Calculated properties

amorphous HfO2 surface with an OH density of 6.7 nm⁻², trimethylgallium adsorbed on a full inhibitor layer of butanethiol (bound by BuSH + OH* → C4H9S* + H2O; 3.3 per nm²), 1.19 nm² periodic slab, gas held at 10 Pa | transition-state theory on optB88-vdW//r2SCAN+rVV10 (remark: not checked against measurements; one patch of a glass that a learned potential made; with estimated vibrations) | log₁₀ of the equilibrium fractional surface coverage of the undissociated molecule at 250 °C, reactions excluded: -5.9